{"formula": "Ag2 C2 O6 Rb1", "sg": "P-1, no. 2", "xc": "r2SCAN", "interband contribution to ε_2 at 3 eV": 0.53, "interband contribution to ε_2 at 5 eV": 0.25}
{"formula": "O1 P1 Ti3", "sg": "Cmcm, no. 63", "xc": "r2SCAN", "Ti 3d orbital occupancy per atom": 2.9, "centre of gravity of the occupied Ti 3d states with respect to the Fermi energy [eV]": -2.32, "P 3p orbital occupancy per atom": 3.8, "centre of gravity of the occupied P 3p states with respect to the Fermi energy [eV]": -4.74, "O 2p orbital occupancy per atom": 4.9, "centre of gravity of the occupied O 2p states with respect to the Fermi energy [eV]": -7.55}
{"formula": "Pd3 Rb2 S6 U1", "sg": "Fmmm, no. 69", "xc": "r2SCAN", "magnetic moment [Bohr magnetons per atom]": 0.17}
{"formula": "Ag3 Au4 Ga1", "sg": "Immm, no. 71", "xc": "r2SCAN", "mean ε2 over 800–2500 nm (interband only, no Drude term)": 35}
{"formula": "Ag1 Au3 Ga2", "sg": "C2/c, no. 15", "xc": "r2SCAN", "average Bader charge of Ag [e]": 0.17, "average Bader charge of Au [e]": -0.50, "average Bader charge of Ga [e]": 0.66}
{"formula": "Br1 I1 Pd1 Te1", "sg": "P-1, no. 2", "xc": "r²SCAN+rVV10 shifted to the HSE06 gap", "refractive index at 589 nm for light polarized at 19° to a": 4.11, "n at 589 nm along the indicatrix axis 28° from the crystallographic c axis": 4.41, "n (λ = 589 nm, E at 51° to b)": 4.93}
{"formula": "CsCl-type AuCd", "xc": "r2SCAN", "average Bader charge of Au [e]": -0.57, "average Bader charge of Cd [e]": 0.57}
{"formula": "B1 Mn1 O3", "sg": "P-1, no. 2", "xc": "r²SCAN+U", "μ_0M [T]": 1.02}
{"formula": "C₂₀H₁₃Br₂P", "sg": "P-1, no. 2", "xc": "r²SCAN+rVV10", "average Bader volume of C [Å^3]": 11.3, "average Bader volume of H [Å^3]": 6.7, "average Bader volume of P [Å^3]": 18.8, "average Bader volume of Br [Å^3]": 35.3}
{"formula": "Rh6 Y5 Zr1", "sg": "Immm, no. 71", "xc": "r2SCAN", "density of states at the Fermi energy [per eV per atom]": 0.53}
{"formula": "Cl1 Po1 Sb1", "sg": "P3m1, no. 156", "xc": "r²SCAN+rVV10", "formation energy [eV per atom]": -0.52}
{"formula": "Au4 Mn1 Sc1", "sg": "P4/mmm, no. 123", "xc": "r2SCAN", "Mn-projected spin moment magnitude from a calculation with spin-orbit coupling [μB]": 4.21}
{"formula": "Ag1 F6 Sc1 Zn1", "sg": "P-31c, no. 163", "xc": "r2SCAN", "convex hull distance ΔE_hull [meV per atom]": 49, "crystal binding energy relative to isolated atoms [eV per atom]": 4.49, "crystal density [g/cm^3]": 4.30}
{"formula": "La2Zn4GaGe3", "sg": "P-4m2", "xc": "r2SCAN", "density of states at the Fermi energy [per eV per atom]": 0.18}
{"formula": "H3 Rb1", "sg": "R3m, no. 160", "xc": "r²SCAN+SOC", "valence-band spin splitting [meV]": 0.00, "conduction-electron spin splitting [meV]": 14}
{"formula": "Cl1 Cr1 Lu1 O4", "sg": "C2/m, no. 12", "xc": "r2SCAN", "Cr quadrupolar coupling constant C_Q (absolute value) [MHz]": 12.5, "highest Cr NQR frequency [MHz]": 6.49, "principal component of the electric field gradient at the chlorine site [×10²¹ V/m²]": 5.15, "EFG asymmetry parameter η at the Cl site": 0.43, "Cl quadrupolar coupling constant C_Q (absolute value) [MHz]": 10.2, "highest Cl NQR frequency [MHz]": 5.24}
{"formula": "Cu1 O1 Sc3", "sg": "Pm-3m, no. 221", "xc": "r2SCAN", "stiffness matrix element C11 [GPa]": 214, "stiffness matrix element C12 [GPa]": 59.9, "stiffness matrix element C44 [GPa]": 72.5}
{"formula": "Bi3 Cu1 Ti5", "sg": "P6₃/mcm, no. 193", "xc": "r2SCAN", "unscreened Drude plasma energy [eV]": 2.51, "unscreened plasma energy (minimum over polarisation directions) [eV]": 2.12, "energy of the lowest-lying plasmon [eV]": 16.54, "solar-weighted absorptance of an optically thick sample [%]": 47, "T_vis of a 10 nm film [%]": 28, "spectral width of the hyperbolic regime [eV]": 0.00}
{"formula": "Ba2 Mo1 Np1 O6", "sg": "I4/m, no. 87", "xc": "HSE06", "magnitude of the largest Np magnetic moment within atomic spheres [μB]": 1.80, "magnitude of the largest Mo magnetic moment within atomic spheres [μB]": 1.62}
{"formula": "O6 Pt3 Sr1", "sg": "Cmmm, no. 65", "xc": "r2SCAN", "B/G ratio": 3.09, "v_l [km s⁻¹]": 5.28, "speed of sound (transverse waves) [km s⁻¹]": 2.51, "Debye sound velocity v_D [km s⁻¹]": 2.83, "Debye temperature θ_D [K]": 364, "κ_min [W/(m K)]": 1.1}
{"formula": "Br4 Dy1 Gd1 H2", "sg": "P-6m2, no. 187", "xc": "r²SCAN+rVV10", "shortest Dy–H bond length [Å]": 2.21, "shortest Gd–H bond length [Å]": 2.21, "shortest Dy–Br bond length [Å]": 2.91, "shortest Gd–Br bond length [Å]": 2.94}
{"formula": "MgTeO₃·6H₂O", "sg": "R3, no. 146", "xc": "r²SCAN+rVV10", "calculated direct-gap volume deformation potential a_V [eV]": 0.37, "bulk modulus [GPa]": 34.6}
{"formula": "Cl5 Cr1 Rb2", "sg": "P4/mmm, no. 123", "xc": "r²SCAN+U+rVV10", "Rb 4p orbital occupancy per atom": 6.0, "normalized first moment of the occupied Rb 4p projected density of states about the VBM [eV]": -8.78, "Cr 3d orbital occupancy per atom": 4.5, "normalized first moment of the occupied Cr 3d projected density of states about the VBM [eV]": -2.21, "Cl 3p orbital occupancy per atom": 5.6, "normalized first moment of the occupied Cl 3p projected density of states about the VBM [eV]": -1.62}
{"formula": "As4 Au3 Pd1 Sr2", "sg": "P-4m2, no. 115", "xc": "r2SCAN", "L* value": 68, "a* (CIELAB colour)": 8, "CIELAB b* (+ yellow, − blue)": -2, "chroma in the CIE L*a*b* colour space": 8}
{"formula": "Bi2 Cu1 Nb1 O6", "sg": "P2₁/c, no. 14", "xc": "r2SCAN", "convex hull distance ΔE_hull [meV per atom]": 98, "crystal binding energy relative to isolated atoms [eV per atom]": 4.88, "crystal density [g/cm^3]": 7.99, "heat of formation with spin-orbit effects included [eV per atom]": -1.598}
{"formula": "As2 Co2 Th1", "sg": "P4/nmm, no. 129", "xc": "r2SCAN", "maximum ρλ over the transport axes [×10⁻¹⁶ Ω m²]": 140}
{"formula": "C₄H₇N₂O₃PZn", "sg": "P2₁2₁2₁, no. 19", "xc": "r²SCAN+rVV10", "linear pressure coefficient of E_g [meV/GPa]": -26.0, "calculated band gap volume deformation potential [eV]": 0.50, "calculated direct-gap volume deformation potential a_V [eV]": 0.47, "bulk modulus [GPa]": 19.1}
{"formula": "Y2RhIrGa4", "sg": "Amm2", "xc": "r2SCAN", "intraband plasma frequency [eV]": 4.56, "RMS Fermi velocity [×10⁵ m/s]": 4.86, "ρ_0 × λ [×10⁻¹⁶ Ω m²]": 12.6, "lowest Drude plasma frequency [eV]": 4.10, "ω_p,max [eV]": 5.26, "product of resistivity and electron mean free path along the most favourable axis [×10⁻¹⁶ Ω m²]": 10.0}
{"formula": "K1 O12 Sb3 Zn4", "sg": "R3, no. 146", "xc": "r2SCAN", "shear modulus G [GPa]": 52.3, "modulus of elasticity in tension [GPa]": 138, "transverse contraction ratio": 0.32, "crystal density [g/cm^3]": 5.69, "bulk modulus [GPa]": 127, "elastic anisotropy (universal index)": 0.24}
{"formula": "Ca1 H4 Li2", "sg": "I4₁/amd, no. 141", "xc": "r2SCAN", "convex hull distance ΔE_hull [meV per atom]": 55, "crystal binding energy relative to isolated atoms [eV per atom]": 2.58, "crystal density [g/cm^3]": 1.31}
{"formula": "Ce1 Co1 Ge1 H1", "sg": "P4/nmm, no. 129", "xc": "r2SCAN", "Ge 4s orbital occupancy per atom": 1.4, "centre of gravity of the occupied Ge 4s states with respect to the Fermi energy [eV]": -8.92, "Ge 4p orbital occupancy per atom": 3.0, "centre of gravity of the occupied Ge 4p states with respect to the Fermi energy [eV]": -2.86, "H 1s orbital occupancy per atom": 1.1, "centre of gravity of the occupied H 1s states with respect to the Fermi energy [eV]": -4.29}
{"formula": "C8H16N2O3", "sg": "P-1", "xc": "r²SCAN+rVV10", "shortest H–O bond length [Å]": 0.97, "shortest H–N bond length [Å]": 1.02, "shortest C–H bond length [Å]": 1.09, "shortest C–O bond length [Å]": 1.24, "shortest C–N bond length [Å]": 1.33}